{"compound": "AgCuRu", "space_group": "P3m1", "method": "PET-OMat-S (machine-learned potential)", "E_form [eV per atom]": 0.33}
{"compound": "In4Ga2P3As3", "space_group": "Cm", "method": "LDA", "E_form [eV per atom]": -0.24}